Relaxed structures from a DFT study of these cases:
- solid Mn(C5H5)(C3H4)(CO)2 (C3H4 has SMILES C=C=C); molecular crystal
- gaseous Mn(C5H5)(C3H4)(CO)2 (C3H4 has SMILES C=C=C)

They can include metastable forms, forms that only their symmetry keeps from distorting, and reference structures, such as a clean host or a free molecule. Many lattices were held, and may come from another functional.

The crystal (Mn(C5H5)(C3H4)(CO)2), relaxed in rev-vdW-DF2 with the lattice free:
{"group": "P2_1/c", "cell": {"a": 10.368, "b": 7.276, "c": 24.371, "beta": 105.8}, "sites": [["C", "4e", 0.0708, 0.0225, 0.3339], ["C", "4e", 0.073, 0.0107, 0.8602], ["C", "4e", 0.095, 0.701, 0.0913], ["C", "4e", 0.1152, 0.6931, 0.1501], ["C", "4e", 0.1334, 0.0383, 0.4384], ["C", "4e", 0.138, 0.0259, 0.9197], ["C", "4e", 0.1512, 0.1078, 0.8298], ["C", "4e", 0.1989, 0.69, 0.2021], ["C", "4e", 0.242, 0.2057, 0.0848], ["C", "4e", 0.2561, 0.1334, 0.926], ["C", "4e", 0.2651, 0.1844, 0.8707], ["C", "4e", 0.2777, 0.1868, 0.2116], ["C", "4e", 0.3609, 0.1252, 0.183], ["C", "4e", 0.3811, 0.6926, 0.8555], ["C", "4e", 0.4182, 0.0018, 0.0708], ["C", "4e", 0.4213, 0.6847, 0.9162], ["C", "4e", 0.4304, 0.0091, 0.6172], ["C", "4e", 0.4581, 0.5018, 0.6786], ["C", "4e", 0.4622, 0.0715, 0.5667], ["C", "4e", 0.4727, 0.5843, 0.8348], ["H", "4e", 0.0216, 0.059, 0.1587], ["H", "4e", 0.1027, 0.5329, 0.454], ["H", "4e", 0.1055, 0.6679, 0.5708], ["H", "4e", 0.1103, 0.5801, 0.0672], ["H", "4e", 0.1266, 0.1229, 0.7837], ["H", "4e", 0.1626, 0.6858, 0.2401], ["H", "4e", 0.2132, 0.1937, 0.6974], ["H", "4e", 0.2706, 0.1182, 0.2508], ["H", "4e", 0.296, 0.7304, 0.3299], ["H", "4e", 0.3078, 0.6966, 0.2087], ["H", "4e", 0.3271, 0.1714, 0.9662], ["H", "4e", 0.344, 0.2324, 0.3615], ["H", "4e", 0.3457, 0.5776, 0.1183], ["H", "4e", 0.3725, 0.7453, 0.4445], ["H", "4e", 0.4066, 0.037, 0.5233], ["H", "4e", 0.4298, 0.643, 0.6651], ["H", "4e", 0.4383, 0.5117, 0.2948], ["H", "4e", 0.4711, 0.5658, 0.7903], ["Mn", "4e", 0.086, 0.2025, 0.3832], ["Mn", "4e", 0.4175, 0.1994, 0.1129], ["O", "4e", 0.0605, 0.5961, 0.8002], ["O", "4e", 0.1253, 0.2116, 0.0655], ["O", "4e", 0.1687, 0.5707, 0.9749], ["O", "4e", 0.4169, 0.6286, 0.5423]]}

A free molecule (10 C, 9 H, 1 Mn and 2 O atoms), relaxed in rev-vdW-DF2:
22
pbc="F F F"
H 0.13 2.591 -2.706
H -1.427 1.696 -2.199
H 2.344 0.09 -1.566
H 2.157 1.242 -0.149
H -0.729 2.08 0.995
H -2.633 0.218 0.554
H 1.362 0.87 2.214
H -1.707 -2.161 1.475
H 0.765 -1.745 2.493
O 2.044 -2.648 -0.486
O -1.529 -1.519 -2.264
C 1.266 -1.79 -0.322
C -0.863 -1.113 -1.391
C -0.341 1.794 -2.121
C 0.391 0.988 -1.366
C 1.657 0.633 -0.91
C -0.67 1.032 1.274
C -1.671 0.047 1.031
C 0.434 0.394 1.91
C -1.183 -1.21 1.515
C 0.118 -0.987 2.057
Mn 0.086 -0.5 -0.036

A free molecule (10 C, 9 H, 1 Mn and 2 O atoms), relaxed in rev-vdW-DF2:
22
pbc="F F F"
H 2.304 -1.374 -1.599
H 2.721 -2.569 -0.229
H 0.027 -1.661 1.862
H 1.415 -0.574 2.37
H -0.899 -1.855 -1.275
H -2.26 -1.187 0.967
H -0.396 0.41 -2.654
H -2.568 1.492 0.989
H -1.423 2.493 -1.25
O 2.343 1.789 -1.033
O 0.334 2.171 2.57
C 1.432 1.26 -0.524
C 0.224 1.492 1.624
C 2.158 -1.692 -0.564
C 1.348 -1.052 0.266
C 0.809 -0.963 1.547
C -1.204 -0.853 -0.986
C -1.916 -0.501 0.197
C -0.928 0.344 -1.708
C -2.077 0.914 0.209
C -1.468 1.445 -0.968
Mn 0.024 0.471 0.189

A free molecule (10 C, 9 H, 1 Mn and 2 O atoms), relaxed in rev-vdW-DF2:
22
pbc="F F F"
H 1.231 1.321 -2.528
H 2.667 2.07 -1.603
H 1.923 0.548 1.498
H 1.02 2.147 1.53
H 1.823 -1.641 0.222
H 0.017 -1.906 2.224
H 0.475 -1.318 -2.089
H -2.458 -1.702 1.134
H -2.173 -1.348 -1.524
O -1.827 2.043 -1.521
O -1.631 1.419 2.605
C -1.266 1.309 -0.803
C -1.153 0.929 1.656
C 1.707 1.544 -1.571
C 1.157 1.217 -0.411
C 1.241 1.229 0.978
C 0.74 -1.641 0.116
C -0.207 -1.768 1.17
C 0.03 -1.463 -1.108
C -1.516 -1.662 0.593
C -1.365 -1.479 -0.808
Mn -0.433 0.15 0.238
